Simulation summary

Task: estimate the r²SCAN+rVV10 result for the band of the C-C stretch of CH bonded to two C and Ru (mixed with the bend of CH bonded to two C and Ru; scissor of CH2 bonded to two C; the higher in wavenumber of 2 such; one mode per cell) at the reacting site after the step Ru(chd)(CO)3 → Ru(chd)(CO)2* + CO (chd = 1,3-cyclohexadiene) on Q³ α-cristobalite SiO$_{2}$(101) surface (4.9 SiOH nm⁻²) (cell covering 1.6 square nanometres) (remark: the product may have lower forms).
Answer: mean length of the stretching bonds 1.416 Å, Cartesian force constant between the bond's two atoms (along the bond) 30.4 eV/Å² and share of the named motion in the band 44 %